Computed values

When Ta4WRu (space group P4/mmm, tetragonal) is calculated with DFT-HSE06, the density of states within about 0.4 eV of the Fermi level is 0.413 states/eV per atom.

When BaCdSn (space group Cmcm) is calculated with DFT-PBEsol, the density of states within about 0.4 eV of the Fermi level is 0.351 states/eV per atom and the highest zone-centre vibration of the computed cell is 154.9 cm⁻¹.

We ran DFT-r2SCAN on La6CuNi3 (space group Amm2, orthorhombic) and found that its density of states within about 0.4 eV of the Fermi level is 1.043 states/eV per atom and its highest zone-centre vibration of the computed cell is 118.4 cm⁻¹.

We ran DFT-r2SCAN on WC-type ZrSe and found that its density of states within about 0.4 eV of the Fermi level is 0.156 states/eV per atom.

We ran DFT-PBEsol on LaAg2Au2 (space group Immm, orthorhombic) and found that its density of states within about 0.4 eV of the Fermi level is 0.416 states/eV per atom, its shear modulus (Hill average) is 16.81 GPa, its Young's modulus (Hill average) is 47.76 GPa, its highest zone-centre vibration of the computed cell is 199.3 cm⁻¹, its Poisson's ratio (Hill average) is 0.420 and its longitudinal speed of sound in a polycrystal is 3.209 km/s.

We ran HSEsol on Ce2Mn2SiGe (space group P4mm) and found that its density of states within about 0.4 eV of the Fermi level is 0.722 states/eV per atom and its energy of mixing from CeMnSi and CeMnGe in the P4/nmm structure is 2.875 meV/atom.

We ran rVV10 on Nb3MoS8 (space group R3m, rhombohedral) and found that its density of states within about 0.4 eV of the Fermi level is 0.668 states/eV per atom.

We ran DFT-r2SCAN on W2Al (space group I4/mcm, tetragonal) and found that its density of states within about 0.4 eV of the Fermi level is 0.587 states/eV per atom.

We ran DFT-HSE06 on Pt2SSeTe2 (space group Cm, monoclinic) and found that its density of states within about 0.4 eV of the Fermi level is 0.222 states/eV per atom.

When ZrTi2C (space group C2/m, monoclinic) is calculated with LAK, the density of states within about 0.4 eV of the Fermi level is 0.789 states/eV per atom.

When VZr2Se6 (space group P-31m, trigonal) is calculated with DFT-r2SCAN, the density of states within about 0.4 eV of the Fermi level is 0.386 states/eV per atom, the spin polarisation near the Fermi level is 69.72 % and the largest spin moment on one atom is 1.480 μB.

We ran vdW-DF2 on Co2MnFe (space group P4/mmm, tetragonal) and found that its density of states within about 0.4 eV of the Fermi level is 0.700 states/eV per atom, its spin polarisation near the Fermi level is 23.02 %, its highest zone-centre vibration of the computed cell is 283.3 cm⁻¹ and its largest spin moment on one atom is 3.026 μB.

We ran HSE12 on Ti10CdIn (space group C2/m, monoclinic) (-2% uniaxial strain along [100]) and found that its density of states within about 0.4 eV of the Fermi level is 0.625 states/eV per atom.

When TiTaGe (space group P4/nmm, tetragonal) is calculated with DFT-PBEsol, the density of states within about 0.4 eV of the Fermi level is 0.610 states/eV per atom and the highest zone-centre vibration of the computed cell is 278.4 cm⁻¹.

When ZrNi6P4 (space group P-6m2, hexagonal) is calculated with DFT (LDA), the density of states within about 0.4 eV of the Fermi level is 0.600 states/eV per atom.

When Pd4Se3S5 (space group P3m1) is calculated with rVV10, the density of states within about 0.4 eV of the Fermi level is 0.387 states/eV per atom, the shear modulus (Hill average) is 28.10 GPa, the Young's modulus (Hill average) is 73.12 GPa, the highest zone-centre vibration of the computed cell is 291.4 cm⁻¹, the energy of mixing from PdSe2 and PdS2 in the P-3m1 structure is 3.124 meV/atom and the Poisson's ratio (Hill average) is 0.301.